formula & symmetry & system & method & remark & result \\
\hline
(100)-oriented Ga$_{2}$PdPtLa surface & P4/nmm, no. 129 & t$_{film}$ = 6.5 Å & mBEEF & doubtful: it includes the strain energy of another functional's geometry & surface energy 1.15 J/m² \\
ScAuAg & - & (110) film, about 7 Å thick, with Cu for the outermost Ag & HISS & - & computed band gap 0.00 eV \\
NiCo$_{2}$Fe & R3m, no. 160 & - & WC & - & density of states within about 0.4 eV of the Fermi level 1.165 states/eV per atom; spin polarisation near the Fermi level -40.64 %; largest spin moment on one atom 2.334 μB \\
ordered CsNa$_{1.5}$Li$_{0.5}$As & Pm, no. 6 & neutral Cs monovacancy (site 2 of 2), pure-element reservoirs, 32-atom supercell & r2SCAN+D4 & doubtful: it includes the strain energy of another functional's geometry & formation energy 1.68 eV \\
SnRh$_{3}$Sr$_{2}$ & R$\bar{3}$m, no. 166 & Bi incorporated on the Sn sublattice, 1 out of 4 & PBEsol & - & density of states within about 0.4 eV of the Fermi level 0.669 states/eV per atom \\
VFeO$_{4}$ & Pnc2, no. 30 & - & PBEsol+DMFT & not the ground state & largest lasting moment of a d shell in the paramagnet 4.611 μB; largest instantaneous moment of a d shell 4.652 μB \\
(001)-oriented orthorhombic perovskite CrScO$_{3}$ surface & - & t$_{film}$ = 10.0 Å & HSE06 & not the ground state & electron affinity 2.57 eV \\
Fe4CoPt2Ni & P4mm & (110) surface, 3.8 Å film & PBEsol & - & density of states within about 0.2 eV of the Fermi level 0.961 states/eV per atom; spin polarisation near the Fermi level -52.45 %; largest spin moment on one atom 3.086 μB \\
RhCa$_{2}$F$_{8}$ & C2/m, no. 12 & - & HSE06 & - & shortest distance between two atoms 1.857 Å \\
Hf4Fe & I4/m & (100) surface, 11.5 Å film & HSE06 & - & computed band gap 0.00 eV \\
Zn$_{4}$AuCa$_{2}$Si$_{3}$ & P$\bar{4}$m2, no. 115 & Zr incorporated on the Ca sublattice, 1 out of 8 & r2SCAN+SOC & - & density of states within about 0.4 eV of the Fermi level 0.242 states/eV per atom \\
TiPdNi4 & F-43m & In substituting for Pd, 1 in 4 & r2SCAN & - & density of states within about 0.4 eV of the Fermi level 0.842 states/eV per atom \\
ordered TiTa$_{0.5}$Nb$_{0.5}$Te & P4mm, no. 99 & - & PBEsol+DMFT & - & largest lasting moment of a d shell in the paramagnet 0.140 μB; largest instantaneous moment of a d shell 1.741 μB; mass enhancement of the quasiparticles 1.131 \\
ZnSn$_{2}$O$_{3}$ & Pmmn, no. 59 & neutral O monovacancy (next to 2 Sn and 2 Zn), supercell of 24 atoms & HSE06 & - & computed widest gap near the Fermi level 0.801 eV; computed gap between filled and empty levels 0.801 eV \\
Y$_{2}$Si$_{2}$O$_{7}$ & P2$_{1}$/m, no. 11 & La incorporated on the Y sublattice, 1 out of 8 & r2SCAN & doubtful: the cell isn't fully relaxed & substitution energy 0.43 eV \\
Tl2MnGeCl6 & R-3 & (10-10) surface, 8.3 Å film & HISS & not the ground state & largest spin moment on one atom 4.459 μB \\
Sn$_{2}$CdTe$_{3}$ & I4/mmm, no. 139 & Bi incorporated on the Sn sublattice, 1 out of 10 & r2SCAN & - & lattice constant a 4.447 Å; lattice constant c 18.85 Å; mean distance from the doped site to its 6 nearest neighbours 3.154 Å; change in volume per atom 0.653 % \\
ordered Mg$_{0.25}$Hg$_{0.25}$Zn$_{0.5}$Te & I$\bar{4}$2m, no. 121 & - & PBEsol & - & hole mass (harmonic mean over directions) 0.189 m_e \\
AuBa$_{8}$N$_{2}$ & P$\bar{1}$, no. 2 & - & TM & - & density of states within about 0.4 eV of the Fermi level 0.976 states/eV per atom \\
Ge$_{2}$PtS$_{2}$Te$_{2}$ & C2/m, no. 12 & two-dimensional (2D) nanosheet, 1L & r2SCAN & - & ionization potential 6.05 eV \\
(010)-oriented LaBa$_{3}$O$_{4}$ surface & C2/m, no. 12 & t$_{film}$ = 9.4 Å & r2SCAN & - & density of states within about 0.2 eV of the Fermi level 0.341 states/eV per atom \\
(101)-oriented Au$_{2}$PtMg$_{3}$ surface & P4/mmm, no. 123 & t$_{film}$ = 9.1 Å & rev-vdW-DF2 & doubtful: it includes the strain energy of another functional's geometry & surface energy 1.36 J/m² \\
inverse spinel Ga$_{2}$NiO$_{4}$ & Imma, no. 74 & P incorporated on the O sublattice (next to 3 Ga and 1 Ni), 1 out of 16 & r2SCAN+rVV10 & not the ground state & substitution energy 6.20 eV \\
ZrGe$_{4}$SiN$_{8}$ & R3m, no. 160 & neutral N monovacancy (next to 3 Ge and 1 Si), pure-element reservoirs, 28-atom supercell & HSE06 & doubtful: it includes the strain energy of another functional's geometry & formation energy 3.41 eV \\
PtCuAl & F-43m & - & PET-OMat-S (machine-learned potential) & - & formation energy -0.45 eV per atom \\
Zn$_{4}$Mg$_{2}$S$_{3}$Se$_{3}$ & Pm, no. 6 & Cl incorporated on the Se sublattice (site 3 of 3), 1 out of 6 & r2SCAN+rVV10 & doubtful: it includes the strain energy of another functional's geometry & substitution energy 1.36 eV \\
GaPdMg & - & slab model of the (10$\bar{1}$0) surface, around 8 Å in thickness, indices relative to the ordered structure's axes, outermost Ga exchanged for In & HSE06 & - & work function 4.20 eV \\
SnGeSi4 & I-4m2 & (100) surface, 8.0 Å film, hydrogen-capped & HSE06 & - & computed band gap 1.47 eV \\
NiZr$_{5}$Sb$_{3}$ & P6$_{3}$/mcm, no. 193 & Co incorporated on the Ni sublattice, 25% Co-doped & PBEsol & - & density of states within about 0.4 eV of the Fermi level 0.681 states/eV per atom \\
AlGa$_{2}$AsSe$_{3}$ & Cm, no. 8 & Hg incorporated on the Al sublattice, 1 out of 6 & PBEsol & doubtful & net spin moment of the cell 0.228 μB; largest spin moment on one atom 0.040 μB \\
monoclinic NiCo2Se4 & C2/m & - & PET-OMat-S (machine-learned potential) & - & volume 16.5 Å³ per atom \\
Ge$_{4}$C & P$\bar{1}$, no. 2 & As incorporated on the Ge sublattice (site 4 of 4), 1 out of 24 & PBEsol & - & density of states within about 0.4 eV of the Fermi level 0.126 states/eV per atom \\